Cr3CN (Cmcm), P substituting for N, 1 in 6 by r2SCAN => electronic DOS in a window of about ±0.4 eV centered on the Fermi energy 0.837 states/eV per atom
Ag8Cu, (001) film, about 11 Å thick ({311} on the underlying cubic axes), with Hg for the outermost Ag by r2SCAN (remark: doubtful) => E_vac − E_F 4.27 eV
Ba2LaO6Ta (R-3), cerium replacing lanthanum (Ce_La), 1 in every 4 substituted by MVS => net spin magnetic moment per cell 0.993 μ_B, maximum atom-resolved spin moment 1.085 μ_B
ordered Zr0.5Ti1.5Mn (P4/mmm) by HSE06 => volume 15.5 Å^3/atom
VZn2CdGa3 (C2/m) by HSE06 => volume 16.9 Å^3/atom
Ge2Ni3Sc2 (Cm) by MACE-MPA-0 (machine-learned potential) => volume 15.0 Å^3/atom
Mg2O4Pd (Imma), lithium replacing magnesium (Li_Mg) (6-fold site), 1 in every 16 substituted by r2SCAN+D3(BJ) => ΔE_sub 3.77 eV
CoAg2Cu (Pmm2), Mn substituting for Cu, 25% Mn by r2SCAN+rVV10 (remark: doubtful: the cells may be in different spin or electronic states, so their differences needn't come from the stated change) => electronic DOS in a window of about ±0.4 eV centered on the Fermi energy 0.452 states/eV per atom, spin polarization P close to the Fermi level -34.76 %, net spin magnetic moment per cell 11.62 μ_B
Al3CaGa3Ir (P4mm) by PBEsol => electronic DOS in a window of about ±0.4 eV centered on the Fermi energy 0.340 states/eV per atom, energy of mixing ΔE_mix (reference states: CaIrGa6 and CaIrAl6, both in space group P4/mmm) -16.97 meV atom⁻¹
HfSe2Te2Zr (P3m1), neutral hafnium vacancy (V_Hf) (next to 6 Te), cell size N_atoms = 48 by rVV10 (remark: doubtful: the cell, or its vacuum, may be too small for this result) => electronic DOS in a window of about ±0.4 eV centered on the Fermi energy 0.312 states/eV per atom
HNbS2 (R3m), freestanding sheet, layer count 1 by PET-MAD-S 1.6 (machine-learned potential) (remark: doubtful: it includes the strain energy of another functional's geometry) => formation energy from the elements -0.92 eV atom⁻¹
B4HfN4Sn7 (Cm) by AM05 (remark: doubtful: it includes the strain energy of another functional's geometry) => energy of mixing ΔE_mix (reference states: Hf2BN and Sn2BN, both in space group Cmcm) 4.628 meV atom⁻¹
RhSbV (F-43m), neutral antisite antimony on the rhodium sublattice (Sb_Rh), cell size N_atoms = 24 by r2SCAN+rVV10 => electronic DOS in a window of about ±0.4 eV centered on the Fermi energy 0.618 states/eV per atom, spin polarization P close to the Fermi level 84.59 %, net spin magnetic moment per cell 13.98 μ_B, maximum atom-resolved spin moment 1.936 μ_B
N6TiVW4 (Pm), neutral nitrogen vacancy (Vac_N) (site 1 of 6), cell size N_atoms = 24 by r2SCAN => mean outward displacement of first-shell atoms from the defect site -0.012 Å, largest displacement of a host atom 0.031 Å
Cr2FeS4 (C2/m), (010) face, 7.8 Å thick film by SCAN+rVV10 => magnetic moment per atom 0.79 μB per atom
CdPb2SnTe4 (P4/mmm) by HSE06 => calculated bandgap energy 0.00 eV
Ni5Sn (R32) by LDA (remark: doubtful: the average over energy may be far from the value at the Fermi level itself, and can even change the other way) => electronic DOS in a window of about ±0.4 eV centered on the Fermi energy 1.518 states/eV per atom
Pt4S4SeTe3 (Cm), bromine replacing sulfur (Br_S) (site 1 of 3), 1 in every 12 substituted by PBEsol => lattice constant a 10.26 Å, b-axis lattice constant 7.547 Å, unit-cell parameter c 8.252 Å, mean distance between the dopant and its 3 nearest neighbours 2.671 Å, lattice volume change on a per-atom basis 0.950 %
CaMg5As4 (P-3m1) by PBEsol (remark: without LO-TO splitting) => top zone-centre optical mode 281 cm-1
ordered Hf0.5Zr0.5Zn2 (F-43m) by PBEsol => electronic DOS in a window of about ±0.4 eV centered on the Fermi energy 0.944 states/eV per atom
At2Pb (R-3m), freestanding sheet, layer count 1 by HSE06 => calculated minimum direct band gap 3.088 eV, harmonic mean of the directional hole effective masses 0.929 m0
As2B3Ga2N3 (Cm) by r2SCAN => electronic DOS in a window of about ±0.4 eV centered on the Fermi energy 0.143 states/eV per atom
Au4HfV (P4/mmm) by r2SCAN => magnetic moment per atom 0.36 μB per atom
CaPt2AuO6 (C2/m), B substituting for O (3-fold site), 1 in 18 by SevenNet-0 (machine-learned potential) => ΔE_sub 2.65 eV